First-principles data

HSE06 on r2SCAN geometries run on SiC (P63mc), interstitial N at the C core of the basal 90° Shockley partial, 4H polytype, Burgers vector 1/3⟨1-100⟩, line along ⟨11-20⟩, glide plane (0001), core structure: glide set, with the double-period reconstruction, one defect per 12.3 Å of line (remark: the same calculation in r2SCAN missed its lab check in Si) finished: E_b to the dislocation (q = 0, E_b > 0 attractive) = 4.20 eV, E_b to the dislocation (q = +1, E_b > 0 attractive) = 4.63 eV, E_b to the dislocation (q = -1, E_b > 0 attractive) = 3.77 eV
HSE06 ΔSCF on r2SCAN geometries run on amorphous Ga-Zn oxide (Ga:Zn = 1:2), O atom (neighbours Ga at 1.81 Å (which has 4 O), Zn at 1.94 Å (4 O), Zn at 2.02 Å (4 O), Zn at 2.21 Å (4 O)), defect-free, quenched sample 4 (remark: not checked against measurements; a learned potential made the glass) finished: core-electron binding energy shift ΔCEBE of O 1s from the O mean in the defect-free film = 0.15 eV
HSE06 run on zinc-blende InP (F-43m), Cd on In's site next to interstitial H, in its lowest form at each charge finished: Ω_rel at q = 0 = 11.5 Å3, strain derivative of the formation energy in charge state 0 under tensile biaxial strain in the (001) plane = -46 meV/%, strain derivative of the defect formation energy for uniaxial stress along [110] (tensile strain positive), charge state 0, minimum over defect orientations = -28 meV/%, maximum ∂E_form/∂ε over orientations, uniaxial tension along [110] with lateral relaxation, charge state 0 = -18 meV/%
PBEsol run on diffusion of the pair of substitutional P and a vacancy on Si sites along the (112)[1-10] symmetric tilt grain boundary in C11b MoSi2 (remark: not checked against measurements) finished: segregation energy relative to the same defect in bulk MoSi2 (negative = favourable) = -2.09 eV
rev-vdW-DF2 with HSE06 band edges run on galena (PbS) (Fm-3m), Ge on Pb's site, with the pure elements as reservoirs (remark: not checked against measurements) finished: formation energy (E_F = E_g/2) = 0.77 eV, equilibrium charge state for a mid-gap Fermi level = 0.00 e
ωB97M-V//r2SCAN+rVV10 with a CCSD(T) cluster correction run on F/NH-terminated β-Si3N4(0001) (6.0 F/nm², 6.0 NH/nm²), ligand transfer F* + AlCl2(CH3) → Cl* + AlFCl(CH3), which hands Cl to a top Si atom (originally bonded to 3 N and 1 F), simulation cell with a 1.50 nm² cross-section parallel to the surface (remark: not checked against measurements) finished: E_ads of the reactant prior to reaction (more negative = stronger binding) = -0.94 eV, reaction energy from the separated reactants to the separated products = 0.38 eV, reaction energy before product desorption, relative to the separated reactants = -0.61 eV, desorption energy (E_des) of the gas-phase product = 0.99 eV
r2SCAN+rVV10 run on monolayer α-In2Se3-type GaInS3 whose planes run S, Ga, S, In, S from the bottom, coherent P reversal, clamped lattice, initial state: fourfold metal bottom, sixfold top, s = path length in all-atom coordinates, polar form = fourfold metal below (remark: not checked against measurements) finished: electrostatic potential difference at s = 0.32 Å (top vacuum minus bottom vacuum) = -1.73 V, electrostatic potential difference at s = 0.65 Å (top vacuum minus bottom vacuum) = -1.65 V, electrostatic potential difference at s = 0.98 Å (top vacuum minus bottom vacuum) = -1.53 V, electrostatic potential difference at s = 1.31 Å (top vacuum minus bottom vacuum) = -1.36 V, electrostatic potential difference at s = 1.64 Å (top vacuum minus bottom vacuum) = -1.12 V, electrostatic potential difference at s = 1.95 Å (top vacuum minus bottom vacuum) = -0.84 V
r2SCAN+rVV10 run on Si(100)-(2×1), with one H on each dimer atom, gain peak (mostly the C-C stretch of CH3 bonded to C) in the infrared difference spectrum (after less before, reacting groups only, field normal to the surface, 20 cm-1 line width) of the step Si-H* + Mo(NtBu)2(NMe2)2 → Si-Mo(NtBu)2(NMe2)* + HNMe2, 1.2 nm² cell (remark: the product may have lower forms) finished: harmonic frequency ω = 1225 cm⁻¹
r2SCAN run on an As vacancy with added N near the interface of Al2O3 on Ga-terminated GaAs(001), 1.7 Å into the GaAs from interface 1, the upper cation-terminated (001) face of GaAs against Al2O3 (remark: one site in one model; the defect moves or rebonds away from this site; includes a wider rearrangement of the stack; not checked against measurements) finished: E_b(N) at constant q = 0 (vs. free N atom, E_b > 0 means bound) = 5.84 eV
r2SCAN+rVV10 run on SiMe3Cl adsorbed on GaN(0001), with three Cl for every four top Ga atoms, not dissociated, surface concentration 0.95E14 cm-2 (remark: not checked against measurements; the slab has an unscreened polarization field) finished: binding energy to the surface (negative if bound) = -0.36 eV
HSE06-D3(BJ)//r2SCAN+rVV10 run on LiF(100) facet, ligand transfer F* + SiCl3(CH3) → Cl* + SiFCl2(CH3), which hands Cl to a top Li atom (originally bonded to 5 F), simulation cell with a 1.18 nm² cross-section parallel to the surface (remark: r2SCAN+rVV10 missed its lab check on barriers; a lower path may exist; the product has a lower form) finished: effective barrier including desorption, defined as the largest rise from any state to a later state = 1.99 eV
r2SCAN+rVV10 run on wz-AlN:Mg,Ti with 8.33% Mg and 8.33% Ti as percentages of all cation sites, (0001)-oriented film at +1% epitaxial strain, biaxial, one Al40Mg4Ti4N48 special quasirandom structure, uniform switching through the hexagonal layered (h-BN-type) phase finished: volume per cation site (TS) = 19.05 Å3, (c/a)_TS = 1.370, theoretical energy band gap (at the transition state) = 1.33 eV
RPBE//rev-vdW-DF2 run on CHOH on Mo(110) with 2.7 preadsorbed N(CH3)2 per nm², 1.12 nm² of surface per periodic cell (remark: the same calculation in rev-vdW-DF2 missed its lab check on clean surfaces) finished: formation energy E_f with respect to gaseous CH4, H2O and H2 = 1.80 eV
r2SCAN run on monoclinic hafnium(IV) oxide (P2_1/c, no. 14), Sn on the Hf site next to La on the Hf site, q = -1 finished: net atomic charge from Bader analysis for one O atom 0.9 Å from the center of the defect = -1.30 e, net atomic charge from Bader analysis for one O atom 2.2 Å from the center of the defect = -1.31 e, net atomic charge from Bader analysis for one O atom 2.3 Å from the center of the defect = -1.30 e, net atomic charge from Bader analysis for one O atom 2.6 Å from the center of the defect = -1.34 e, net atomic charge from Bader analysis for one Hf atom 2.9 Å from the center of the defect = 2.63 e, net atomic charge from Bader analysis for one Hf atom 3.1 Å from the center of the defect = 2.64 e
HSE06 run on magnesium zinc selenide (MgZn3Se4) (P-43m, no. 215), interstitial Ta atom, alloy with ordered site occupancies (remark: this charge state isn't settled) finished: r_min(Ta–Se), charge state q = +3 = 2.66 Å, r_min(Ta–Se), charge state q = +2 = 2.75 Å, r_min(Ta–Zn), charge state q = +1 = 2.53 Å, r_min(Ta–Se), charge state q = -1 = 2.57 Å
BEEF-vdW on rescaled rev-vdW-DF2 geometries run on surface-bound P atom on the Al-terminated NiAl(100) slab, most favorable site, 1.5 P atoms nm⁻² (remark: the same calculation in rev-vdW-DF2 missed its lab check on pure metals; the clean slab may be magnetic) finished: ΔE_P = E(P*) + (3/2) E(H2, gas) − E(*) − E(PH3, gas) = -1.95 eV
r2SCAN+rVV10 run on amorphous GeSe, reaction Ge-Ge + H2O → Ge-OH + H-Ge of one molecule with one Ge-Ge bond, at one 2.59 Å bond picked for a low transition state and for a low product, with the attacked Ge bonded to 2 Se and 1 Ge, and the leaving Ge to 3 Se and 1 Ge at angles of 107°, 116° and 122° to the bond, at the transition state (remark: a learned potential made the glass; the highest of 2 saddles) finished: magnitude of the imaginary frequency with all other glass atoms fixed = 67 cm⁻¹, separation between the attacked Ge and the departing Ge = 3.54 Å, Ge–O distance (attacked atom to the molecule's O) = 2.20 Å, separation between the incoming molecule's O and the transferred H = 0.99 Å, Ge(leaving)–H(transferred) distance = 3.28 Å
RPBE//rev-vdW-DF2 run on SiH(CH3)3 adsorbed on the (111) surface of Ir precovered with 2.5 Me-amd per nm², 1.61 nm² cell, Me-amd: N,N'-dimethylacetamidinate (remark: the same calculation in rev-vdW-DF2 missed its lab check on clean surfaces) finished: ΔE_ads (negative for stable adsorption) = 0.53 eV
B3LYP-D4/C-PCM run on first transition state in the aqueous cleavage of the Si-C bond of Si(OH)F2-CH3 (a cluster model of a low-k organosilicate) by OH⁻ with N(CH3)4⁺, 3 further explicit waters, etchant at 1 mol/L, its parts already together, associative path; at this point: Si-O forms and 2 H transfers finished: Si–C distance to the leaving group = 1.855 Å, magnitude of the imaginary vibrational frequency = 124 cm⁻¹, length of the partially formed Si-O bond = 2.182 Å, angle between the forming bond and the leaving-group bond = 85 °
DD-PBE0 on HSE06 geometries run on wurtzite aluminium nitride, B on the Al site next to B on the Al site, q = -1, S = 1/2, approximately C1 symmetry (remark: this charge is never the stable one) finished: integrated spin density summed over all Al sites = 0.28 electrons, integrated spin density summed over all B sites = 0.47 electrons, integrated spin density summed over all N sites = 0.25 electrons
ωB97M-V/SMD//B3LYP-D4 run on aqueous cleavage of the Si-O bond of Si(OH)-O at a bridgehead of the cage Si(OSiH2O)3SiH (a cluster model of SiO2) by water (helped by H3PO4), 3 additional explicit H₂O, etchant at 1 mol L⁻¹, associative reaction path (remark: this method missed its lab check) finished: gas-phase ΔE_el part of the activation Gibbs energy at 25 °C = -36.6 kJ mol⁻¹, continuum solvation contribution to ΔG‡ at 25 °C = 52.3 kJ mol⁻¹, ZPE correction to the activation free energy at 25 °C = 3.7 kJ mol⁻¹, thermal correction to ΔH‡ at 25 °C (ZPE not included) = -6.0 kJ mol⁻¹, −TΔ‡S (25 °C) = 74.7 kJ mol⁻¹
PBEsol run on amorphous InGaZnO4 with 6.9 OH per nm², band of the bend of OH bonded to two Zn (the lower in wavenumber of 2 such; one mode per cell) at the reacting site after the step O-H* + HfCl4 → O-HfCl3* + HCl, 1.2 nm² cell (remark: such values missed their lab check in r2SCAN+rVV10; one small patch, and a learned potential made the glass; the product may have lower forms) finished: harmonic frequency ω = 609 cm⁻¹
PBEsol on r2SCAN geometries run on TiSi2 (Cmcm), Y on Ti's site (remark: not checked against measurements) finished: defect formation energy of dissolved Y, chemical potentials fixed by bulk Y and bulk Ti = 1.21 eV
r2SCAN run on a-In-Ga-O (cation ratio In:Ga = 1:5), O atom (of those within 4 Å) whose 1s level changes most at an O vacancy holding two H (charge 0) (remark: such values missed their lab check; a learned potential made the glass; some sites include a lasting rearrangement of the glass) finished: average magnitude of C_Q = e²qQ/h for ¹⁷O across 8 sites = 3.83 MHz, minimum magnitude of the ¹⁷O quadrupolar coupling constant C_Q over 8 sites = 1.76 MHz, greatest magnitude of C_Q = e²qQ/h for ¹⁷O among 8 sites = 5.48 MHz, variability (1 SD) in the magnitude of the ¹⁷O QCC (C_Q) across 8 sites = 1.51 MHz
r2SCAN ΔSCF on r2SCAN+rVV10 geometries run on hydroxylated (0001) surface of wurtzite ZnO with 5.6 bridging OH groups per nm², surface O atom (bonded to Zn, and to Hf of the adsorbate; 0.6 Å above the adsorbate-free surface's top heavy atom) beside the adsorbed product of the step O-H* + Hf(NMe2)4 → O-Hf(NMe2)3* + HNMe2, adsorption density 0.92 nm⁻² (remark: its lab check passed, but had no case like this; the slab has an unscreened polarization field; the product may have lower forms) finished: screening component of the substrate-referenced oxygen 1s binding-energy shift = 0.13 eV
binary-encounter-Bethe (BEB) theory on G0W0 levels//ωB97X-D3(BJ) run on gaseous GaMeBr, name: bromo(methyl)gallium (remark: not checked against measurements) finished: σ_ion (total, electron impact, 70 eV) = 11.0 Å², σ_ion (total, electron impact, 100 eV) = 10.4 Å², σ_ion (total, electron impact, 200 eV) = 8.15 Å², σ_ion (total, electron impact, 500 eV) = 4.88 Å², σ_ion (total, electron impact, 1000 eV) = 3.03 Å²
r2SCAN run on excess sulfur atom in a-Ti35Al15N50, in one cell, at the highest saddle of the easiest endless path, with nearby atoms Ti 2.33, Ti 2.41, Ti 2.43, Ti 2.60, N 2.61, N 2.66, Ti 2.96 Å away (remark: a learned potential made the glass; no mode is imaginary here, as the unstable one also moves the host) finished: ν_min of the three S modes (host fixed) = 207 cm⁻¹, intermediate of the three vibrational eigenfrequencies of the S atom in a static host = 331 cm⁻¹, ν_max of the three S modes (host fixed) = 362 cm⁻¹
LAK on r2SCAN geometries run on a-Ga-Zn-O (cation ratio Ga:Zn = 2:1), Ga atom (bonded to 4 O; 3.61 Å from the defect) at interstitial H (charge +1; as a hydroxyl; nearest metals Ga at 2.3 Å, Zn at 2.6 Å, Zn at 2.6 Å, Ga at 3.0 Å and Zn at 3.3 Å) (remark: such values missed their lab check; a learned potential made the glass) finished: C_Q(⁷¹Ga) = -19.0 MHz
HSE06 run on C_Si defect near the polar-face SiO2/4H-SiC interface, interface 2, 4H-SiC (000-1) (C face)/amorphous SiO2, d = 5.2 Å into the SiO2, site bonded to 4 O atoms (remark: one site in one model; one charge is only metastable; this method missed its lab check) finished: position of the +1/0 charge transition level relative to the valence-band maximum of 4H-SiC = -0.28 eV, +1/0 transition level below the CBM of 4H-SiC = 3.42 eV, thermodynamic transition level ε(+1/0) relative to the valence band maximum of amorphous SiO2 = 1.88 eV, E_CBM(a-SiO2) − ε(+1/0) = 5.60 eV, position of the 0/-1 charge transition level relative to the valence-band maximum of 4H-SiC = 5.39 eV, 0/-1 transition level below the CBM of 4H-SiC = -2.26 eV
DD-r2SCAN run on magnesium monoxide (Fm-3m, no. 225), Ga on the Mg site next to Al on the Mg site, most stable configuration of each charge state (remark: the pair may not be bound; not checked against measurements) finished: lowest principal value of the elastic dipole tensor for q = +2, E_F = E_VBM (positive = expansive) = -3.5 eV, median eigenvalue of P_ij for q = +2 and E_F = E_v (positive = lattice expansion) = -3.3 eV, largest elastic dipole eigenvalue at charge +2, Fermi energy at the valence-band maximum (positive if the lattice expands) = -2.3 eV
r2SCAN on r2SCAN+rVV10 geometries run on a free-standing (-111) film of 6 cation layers cut from monoclinic (P21/c) Hf0.5Zr0.5O2, Hf and Zr in alternate planes, with 2 H2O taken up on each face, doped with 2 Gd for Hf and 1 O vacancy per 44 Å² cell, dopants in the second cation layer at the face with the higher vacuum level before doping (remark: not checked against measurements; sensitive to the arrangement of H) finished: doping-induced change in the vacuum-level step (face with the higher undoped vacuum level minus face with the lower) = -0.43 eV
r2SCAN+rVV10 with PBEsol's Born charges and ε∞ run on RP-phase Ba4Zr3O10, (001) film at -2% biaxial strain, space group Cmce, the ideal Ruddlesden-Popper cell's axes a ≤ b, single domain at 0 K and fixed strain (remark: not checked against measurements; the Ruddlesden-Popper cell can't hold tilts that may lower it) finished: effective dielectric constant perpendicular to the film plane over a ±1 MV/cm field range = 30.5, induced polarization along the film normal at E = 1 MV/cm = 2.61 μC/cm², energy-storage density W at 1 MV/cm normal to the film = 1.30 J/cm³